First-principles data

compound	case	functional	remark	result
amorphous SiO₂ with 4.1 Si-CH₃ groups/nm²	surface Si atom (bonded to 2 O and C, and to O of the adsorbate; 1.8 Å below the adsorbate-free surface's top heavy atom) beside reacted hexafluoroacetylacetone (enol) (turned into C6H5F6O2 (with CH3 from the slab, on Si)), θ = 0.69 nm⁻²	r²SCAN+rVV10	one small patch, and a learned potential made the glass; other products may be lower	bond length d(Si-O) 1.63 Å; bond length d(Si-C) 1.83 Å; surface–adsorbate Si–O bond length 1.65 Å
amorphous In-Ga-O with In:Ga = 1:5	Ga atom (with a share of the trapped electrons; neighbours O at 1.88, 1.97 and 2.02 Å; H at 1.71 Å; nearest metal In at 2.59 Å; 1.71 Å from the defect) at an O vacancy holding one H (charge -1; as H on metal; the missing O was bonded to 3 Ga; nearest metals Ga at 1.8 Å, Ga at 1.9 Å, Ga at 2.2 Å, Ga at 3.3 Å and Ga at 3.9 Å)	HSE06 on r²SCAN geometries	such values missed their lab check; a learned potential made the glass; metals trap two of the electrons, and in HSE06 such forms are almost never as stable as charge +1	⁷¹Ga QCC (C_Q) 16.8 MHz; quadrupolar asymmetry 0.64